DFT results

With r2SCAN+rVV10+SOC, we obtain for the V_{Cd} (q = 0) defect (site 2 of 3) in Hg3Cd3Se2Te4 (P1) (relative to the pure elements, supercell of 24 atoms) (remark: doubtful: it includes the strain energy of another functional's geometry) a formation energy of 2.29 eV.
Calculations on the V_{N} (q = 0) defect in ScYN2 (R-3m) (relative to the pure elements, supercell of 28 atoms) with DFT-HSE06 (remark: doubtful: it includes the strain energy of another functional's geometry) yield a formation energy of 3.67 eV.
With DFT-HSE06, we obtain for a neutral Rb vacancy in KRbU2O6 (Fm-3m) (40-atom cell, from the pure elements) (remark: doubtful: it includes the strain energy of another functional's geometry) a formation energy of 3.33 eV.
Calculations on the Ga_{i} (q = 0) defect in GaAgTe2 (P-4m2) (relative to the pure elements, supercell of 32 atoms) with DFT-r2SCAN yield a formation energy of 1.46 eV.
With DFT-r2SCAN, we obtain for the Ne_{i} (q = 0) defect in ordered Cs0.5K0.5NaTe (P4mm) (relative to the pure elements, supercell of 24 atoms) a formation energy of 0.22 eV.
With DFT-HSE06, we obtain for a neutral B interstitial in Ti6Ga2N (P4/mmm) (36-atom cell, from the pure elements) (remark: doubtful: it includes the strain energy of another functional's geometry) a formation energy of 0.12 eV.
With DFT-HSE06, we obtain for the V_{B} (q = 0) defect (next to 4 As) in Ga3B3NAs5 (P2) (relative to the pure elements, supercell of 24 atoms) (remark: doubtful) a formation energy of 0.60 eV.
Calculations on the V_{Sn} (q = 0) defect in SnCd2S2Se (P3m1) (relative to the pure elements, supercell of 24 atoms) with PET-OMat-S+D3(BJ) (machine-learned potential) yield a formation energy of 1.31 eV.
With MACE-MPA-0 (machine-learned potential), we obtain for the V_{K} (q = 0) defect in CuFeK2C6N6 (P-1) (relative to the pure elements, supercell of 32 atoms) a formation energy of 3.46 eV.
With MACE-MPA-0 (machine-learned potential), we obtain for the B_{i} (q = 0) defect in Ni10ScLa (Pmmm) (relative to the pure elements, supercell of 24 atoms) a formation energy of 0.41 eV.
With DFT-r2SCAN, we obtain for the Al_{As} (q = 0) defect (next to 2 Al and 2 In) in AlIn2AsSb2 (Pm) (relative to the pure elements, supercell of 24 atoms) (remark: doubtful) a formation energy of 2.36 eV.
With DFT-r2SCAN, we obtain for the V_{Sr} (q = 0) defect in NiSrGe2 (R-3m) (relative to the pure elements, supercell of 32 atoms) a formation energy of 2.94 eV.
Calculations on the V_{Ho} (q = 0) defect in Cu2HoSi2 (I4/mmm) (relative to the pure elements, supercell of 25 atoms) with PET-OMat-S (machine-learned potential) yield a formation energy of 4.03 eV.
With DFT-PBEsol, we obtain for a neutral O interstitial in YNbO4 (P2/c) (24-atom cell, from the pure elements) a formation energy of 1.19 eV.
With DFT-HSE06, we obtain for the Xe_{i} (q = 0) defect in Ag3Ti3S8 (R-3m) (relative to the pure elements, supercell of 28 atoms) (remark: doubtful: it includes the strain energy of another functional's geometry) a formation energy of 2.67 eV.
Calculations on the V_{Te} (q = 0) defect (site 2 of 2) in ordered Sc3SiTe1.5Se0.5 (P-1) (relative to the pure elements, supercell of 36 atoms) with DFT-HSE06 (remark: doubtful: it includes the strain energy of another functional's geometry) yield a formation energy of 3.79 eV.